Calculations on MgBe2P2 in P-3m1 with diffusion Monte Carlo on cohesion (with LDA's fixed nodes) yield a cohesive energy by diffusion Monte Carlo of 3.55 eV per atom.